At the HSE06 on r²SCAN+rVV10 geometries level, Al₀.₈₃Sc₀.₁₇N (wurtzite), Lu content 8.33% of cation sites (σ = 0, Al₃₆Sc₈Lu₄N₄₈ SQS (one configuration), lowest path found for P reversal of 48 f.u., no constraint on the path) shows a calculated electronic band gap (at the transition state) of 4.16 eV.
At the transition-state theory on HSE06-D3(BJ)//r²SCAN+rVV10 level, the reaction O-H* + HfCl4 → O-HfCl3* + HCl at a full inhibitor layer of benzotriazole (bound by benzotriazole + OH* → C6H4N3* + H2O; 2.1 per nm²) on amorphous SiO₂ with 4.1×10¹⁴ OH/cm² (surface cell area 1.45 nm², p = 10 Pa) (remark: not checked against measurements; one patch of a glass that a learned potential made; the slab has a lower form; with estimated vibrations) shows an Arrhenius activation energy of the reaction from the adsorbed state at 250 °C of 0.84 eV, a log10 of the rate constant from the adsorbed state in s⁻¹ at 250 °C of 5.0 and a log10 of the probability of reaction per gas-surface collision at 250 °C of -1.1.
At the HSE06 ΔSCF on r²SCAN+rVV10 geometries level, a Mo atom (in C10H24MoN3; bonded to 3 N, and to N of the surface) of the adsorbed product of the step N-H* + Mo(NtBu)2(NMe2)2 → N-Mo(NtBu)2(NMe2)* + HNMe2 on β-Si3N4(0001) with 6.0 NH2 and 6.0 NH per nm² (coverage 0.67 per nm²) (remark: its lab check passed, but had no case like this; its calibration, in a metal, may not carry over; the product may have lower forms; less sure for a transition metal in a compound) shows a Mo 3d5/2 binding energy (referenced to the vacuum level of the adsorbate-free surface, calibrated to one measured line) of 235.01 eV.
At the r²SCAN with HSE06 band edges level, Ge on Dy's site in Dy2O3 (Ia-3) (on the 8a site with 6 O neighbours at a mean 2.28 Å, in the growth that favours it most, with chemical potentials relative to the elements of 0 eV for Ge and -4.83 eV for Dy) (remark: the guest's 4f shell is frozen; not checked against measurements) shows a formation energy in the +1 charge state with the Fermi level at the valence band maximum of -1.71 eV, a formation energy in the 0 charge state with the Fermi level at the valence band maximum of 2.46 eV, a formation energy in the -1 charge state with the Fermi level at the valence band maximum of 5.46 eV and a ΔHf (EF = E_VBM + Eg/2) of 1.02 eV.
At the r²SCAN+rVV10//rev-vdW-DF2 level, NH₂/Ru(0001) with 1.9 acac nm⁻² preadsorbed (1.59 nm² cell, acac: acetylacetonate) (remark: the same calculation in rev-vdW-DF2 missed its lab check on clean surfaces; the clean surface's cell may differ in width) shows a change in adsorption energy relative to the clean surface (positive = weaker binding) of 0.03 eV.
According to ωB97X-D3(BJ), gaseous P(OH) (name: hydroxophosphorus) has an internuclear separation R(P–O) of 1.636 Å.
According to HSE06, Zr on Al's site next to a vacancy of N in wurtzite AlN (P63mc) (in its lowest form at each charge) (remark: not checked against measurements) has a (0/-1) charge transition level above the VBM at -1.5% hydrostatic volume change of 4.231 eV, a (0/-1) charge transition level above the VBM at +1.5% hydrostatic volume change of 4.187 eV, a (0/-1) charge transition level above the VBM at -2% biaxial strain in the (001) plane of 4.352 eV, a (0/-1) charge transition level above the VBM at +2% biaxial strain in the (001) plane of 4.044 eV, an ε(0/-1) − E_VBM for the lowest-energy orientation under [100] uniaxial stress at -1% strain of 4.242 eV and an ε(0/-1) − E_VBM for the lowest-energy orientation under [100] uniaxial stress at +1% strain of 4.182 eV.
At the RPBE level, YCo2Si2 (I4/mmm) (remark: not checked against measurements) shows a squared Drude plasma frequency (ħω_p)² along a of 11.0 eV² and a ħ²ω_p² (Drude, E ∥ c) of 21.4 eV².
According to r²SCAN+rVV10, wz-AlN:Zn,V with 8.33% Zn and 4.17% V as percentages of all cation sites (zero pressure, one Al₄₂Zn₄V₂N₄₈ SQS) has an ECN of Al of 4.0, an average bond length of Al of 1.888 Å, an ECN of Zn of 3.9, an average bond length of Zn of 2.014 Å, an ECN of V of 3.9 and an average bond length of V of 1.817 Å.
At the r²SCAN-D4/SMD//B3LYP-D4 level, Si-Ge bond breaking by HF₂⁻(aq) in SiGe modeled as a SiF₃-GeH₃ cluster (associative pathway, 3 additional explicit waters, etchant concentration 1 mol/L) (remark: this method missed its lab check; ωB97M-V's barriers for Ge and SiGe are far above those from measured etch rates) shows a Δ‡G at 25 °C (greatest increase from the reactants or any preceding local minimum) of 35.8 kJ/mol and a log10 of the Eyring rate constant per bond (s⁻¹) at 25 °C and 1 M etchant of 6.5.
According to HSE06 on r²SCAN geometries, a Zn atom (bonded to 4 O; 3.81 Å from the defect) at an O vacancy holding two H (charge +2; as one H on metal and a hydroxyl; the missing O was bonded to 1 In, 1 Ga and 2 Zn; nearest metals Ga at 1.7 Å, Zn at 2.1 Å, Zn at 2.3 Å, In at 2.8 Å and Ga at 3.5 Å) in amorphous In-Ga-Zn oxide (In:Ga:Zn = 1:3:2) (remark: such values missed their lab check; a learned potential made the glass) has a ⁶⁷Zn quadrupolar coupling constant C_Q of 27.0 MHz.
At the DLPNO-CCSD(T)/CBS//B3LYP-D4 plus ωB97M-V/SMD solvation level, the formation of Ga(OH)₃(H₂O) and ZnCl(OH)(H₂O)₂ from HCl and Zn(OH)(OGa(OH)₂(H₂O))(H₂O)₂ in aqueous solution (1 M undissociated species in pure water, implicit solvent only) (remark: checked against only a few measurements) shows a G(products) − G(reactants) at 25 °C of -43.0 kJ/mol.
According to HSE06, Si on Sc's site in cubic Sc2O3 (Ia-3) (on the 24d site with 6 O neighbours at a mean 2.12 Å) (remark: the host's gap may be too narrow; this method missed its lab check) has a transition level (-1/+1) above Ev of 5.04 eV and a transition level (-1/+1) below Ec of 0.67 eV.
At the PBE0-D3(BJ)//ωB97X-D3(BJ) level, the pre-reactive complex for gas-phase ligand exchange between NbF₅ and SiH₃N(CH₃)₂ to give Nb(N(CH₃)₂)F₄ and SiH₃F (calculated as a singlet) (remark: not checked against measurements) shows an enthalpy minus the summed enthalpies of the isolated reactants, all at 298 K of -97.0 kJ/mol.
At the r²SCAN+rVV10 level, a free-standing (100) film of 6 cation layers cut from monoclinic (P21/c) Hf0.5Zr0.5O2 (Hf and Zr in alternate planes, with 1 × (O replaced by 2 F) on each face per 27 Å² cell) (remark: not checked against measurements) shows an interplanar spacing of cation planes 1 and 2, indexed from the surface with the higher vacuum energy level of 2.283 Å, an interplanar spacing of cation planes 2 and 3, indexed from the surface with the higher vacuum energy level of 2.797 Å, an interplanar spacing of cation planes 3 and 4, indexed from the surface with the higher vacuum energy level of 2.251 Å, an interplanar spacing of cation planes 4 and 5, indexed from the surface with the higher vacuum energy level of 2.794 Å and an interplanar spacing of cation planes 5 and 6, indexed from the surface with the higher vacuum energy level of 2.274 Å.
At the PBEsol level, Th at the coincidence interface of Ir(111) with N-terminated wurtzite AlN(000-1) (one solute atom per 0.77 nm², matched at 4:3 surface cells, rotated by 30°, AlN strained by 1% and 1%) (remark: the same calculation in r2SCAN missed its lab check; an idealized interface, with no sites tried inside the AlN; includes a transfer of charge that parted faces wouldn't have) shows a ΔW_sep per solute atom (Rice-Wang), solute on the AlN fracture surface, negative for embrittlement of -3.95 eV.
According to PBEsol, Co (P6₃/mmc) has an atomic magnetic moment of Co of 1.63 μB.
According to scalar-relativistic r²SCAN, an isolated Zn⁰–Y⁰ atom pair (state: lowest found, ratio: interaction energy / unscreened nuclear repulsion energy) (remark: not checked against measurements) has a V(r)/[Z₁Z₂e²/(4πε₀r)] at a separation of 0.6 Å of 0.0371, a V(r)/[Z₁Z₂e²/(4πε₀r)] at a separation of 0.7 Å of 0.0237, a V(r)/[Z₁Z₂e²/(4πε₀r)] at a separation of 0.8 Å of 0.0156, a V(r)/[Z₁Z₂e²/(4πε₀r)] at a separation of 0.9 Å of 0.0107, a V(r)/[Z₁Z₂e²/(4πε₀r)] at a separation of 1 Å of 0.00759 and a V(r)/[Z₁Z₂e²/(4πε₀r)] at a separation of 1.1 Å of 0.00544.
According to dielectric-dependent range-separated hybrid r²SCAN, Sb_S point defect in suspended monolayer 2H-WS₂ (remark: such values missed their lab check) has a donor level (0/+1) above Ev of 0.22 eV, a donor level (0/+1) below Ec of 2.71 eV, a position of the +1/0 defect transition level relative to E_vac of -6.21 eV, an acceptor level (-1/0) above Ev of 1.22 eV, an acceptor level (-1/0) below Ec of 1.71 eV and a position of the 0/-1 defect transition level relative to E_vac of -5.21 eV.
At the DLPNO-CCSD(T)/CBS//B3LYP-D4 plus ωB97M-V/SMD solvation level, the aqueous cleavage of the Si-Si bond of Si(SiH3)2(OH)-SiH3 (a cluster model of silicon) by F⁻ (no further explicit waters, etchant at 1 mol/L, associative path) (remark: this method missed its lab check; with so few waters the separated reactants lie too high, so the etchant seems too reactive) shows a relative Gibbs energy of the pre-reactive complex (25 °C, separated reactants as zero) of -38.4 kJ/mol, an activation free energy from the separated reactants to the first transition state (Si–F bond formation) at 25 °C of -11.1 kJ/mol, a Gibbs energy change from the separated reactants to the first intermediate (adduct) at 25 °C of -42.7 kJ/mol, a G(TS2) − G(separated reactants) for the Si–Si bond-breaking step at 25 °C of -16.0 kJ/mol, a Gibbs free energy of the second intermediate (bond cleaved, new group on the central atom) relative to the separated reactants at 25 °C of -26.2 kJ/mol and a TS3 free energy referenced to the free reactants (H transfer, 25 °C) of -23.4 kJ/mol.
According to r2SCAN, an SnS-type monolayer of SnS (at +2% strain along the armchair axis with the other axis held, in a form with the cell's two metals shifted opposite ways, on the polar form's lattice) (remark: not checked against measurements) has an energy measured from that of the polar phase of 111.02 meV per 4-atom cell.
According to r²SCAN on r²SCAN+rVV10 geometries, the reaction Ti-O + H2O → Ti-OH + H-O of one molecule with one Ti-O bond in SrTiO₃ glass (one representative bond, r = 1.78 Å, attacked atom Ti (neighbors O ×4), leaving atom O (neighbors Ti ×1, Sr ×3, angles to the bond 99°/108°/133°)) (remark: barely checked against measurements; a learned potential made the glass; other bonds change too; probably about 0.2 eV too low, to judge by coupled cluster on molecules; the search is unsure in glasses with a metal; includes the molecule's move from another atom, where it may react more easily; the attacked bond doesn't fully break) has an activation energy relative to the molecule's lowest-energy state next to the bond of 1.21 eV.
According to RPBE//rev-vdW-DF2, the reaction Al(dmap)I* → AlI* + dmap* on Al-terminated θ-CuAl2(001) (dmap: 1-dimethylamino-2-propoxide) (remark: DFT didn't follow the whole path) has an activation energy (Ea) relative to the adsorbed reactant state of 1.47 eV.
According to optB88-vdW//rev-vdW-DF2, CH₂NH₂(ads) → CHNH₂(ads) + H(ads) on RhAl(110) with mixed Al/Rh termination (remark: the same calculation in rev-vdW-DF2 missed its lab check) has an activation energy (Ea) relative to the adsorbed reactant state of 0.72 eV.